First-principles data

Task: estimate the GGA-PBE result for a wurtzite ZnS(10-10) slab (10.0 Å thick film).
Answer: surface energy 0.4 J/m²